Calculated properties

Ag2CdI2Br2 (Pmn21)
functional: r²SCAN+rVV10
calculated direct gap E_g,dir with spin-orbit coupling included: 1.91 eV

Ca3AuAl3 (C2/m)
functional: DFT-r2SCAN
ΔH_f: -0.4 eV per atom

Sr3GeS4 (Pmmm)
functional: r²SCAN+SOC
spin splitting ΔE_VB: 0.00 meV
coefficient α of the SOC-induced valence-band spin splitting: 0.00 eV Å
conduction-electron spin splitting: 0.00 meV
k-linear conduction-band spin-splitting coefficient: 0.00 eV Å

LaPdZn2Si (Imm2)
functional: DFT-r2SCAN
mean La Bader volume: 21.9 Å3
mean Pd Bader volume: 21.1 Å3
mean Zn Bader volume: 16.1 Å3
mean Si Bader volume: 18.9 Å3

TlLa2ScO6 (P21/c)
functional: r²SCAN shifted to the HSE06 gap
direct absorption onset at α = 1 μm⁻¹: 4.73 eV
calculated absorption onset relative to the band gap: 0.52 eV
direct absorption onset at α = 10 μm⁻¹: 4.89 eV
589 nm absorption coefficient due to k-conserving transitions: 0.00 per μm
photovoltaic efficiency limit of a 0.5 μm film from direct optical transitions: 0.0 %

CoMnGaO4 (P4122)
functional: r²SCAN+U
magnetic polarization J: 0.16 T

La4YMg2 (R-3m)
functional: DFT-r2SCAN
orbital-resolved DOS at E_F for La 5d (eV⁻¹ per La atom): 1.20
orbital-resolved DOS at E_F for La 4f (eV⁻¹ per La atom): 0.11
orbital-resolved DOS at E_F for Y 4d (eV⁻¹ per Y atom): 1.23

In3Sb5O12 (I-43m)
functional: r²SCAN+SOC
spin splitting ΔE_VB: 1 meV
conduction-electron spin splitting: 0.00 meV

Mn2PtAu6 (C2/m)
functional: DFT-r2SCAN
average QTAIM charge of Mn: 1.07 e
average QTAIM charge of Pt: -0.50 e
average QTAIM charge of Au: -0.27 e

NiInTe2 (I-42d)
functional: r²SCAN+rVV10
mean Ni Bader volume: 16.5 Å3
mean In Bader volume: 25.3 Å3
mean Te Bader volume: 36.3 Å3

CrSeS (P21/m)
functional: r²SCAN+rVV10
ω_p: 3.05 eV
RMS Fermi velocity: 3.64 ×10⁵ m/s
product of resistivity and mean free path: 20.6 ×10⁻¹⁶ Ω m²
minimum plasma energy ħω_p: 2.63 eV
max. plasma freq.: 3.67 eV
ρ × λ (best axis): 14.5 ×10⁻¹⁶ Ω m²

Pt3Cu2Au (Fddd)
functional: DFT-r2SCAN
real part of the relative permittivity at 633 nm: -13
imaginary part of the relative permittivity at 633 nm: 22

nevskite (bismuth monoselenide) (P-3m1)
functional: r²SCAN+rVV10
orbital-resolved DOS at E_F for Bi 6s (eV⁻¹ per Bi atom): 0.001
orbital-resolved DOS at E_F for Bi 6p (eV⁻¹ per Bi atom): 0.096
orbital-resolved DOS at E_F for Se 4p (eV⁻¹ per Se atom): 0.009

Ca2Pt3Al5 (Cmc21)
functional: DFT-r2SCAN
mean Ca Bader volume: 12.6 Å3
mean Pt Bader volume: 35.7 Å3
mean Al Bader volume: 10.0 Å3

ZnMnIrO6 (P-31c)
functional: r²SCAN+U
ΔH_f: -1.3 eV per atom

MgIr3Al2 (Cmmm)
functional: DFT-r2SCAN
mean Mg Bader volume: 4.5 Å3
mean Ir Bader volume: 23.0 Å3
mean Al Bader volume: 4.3 Å3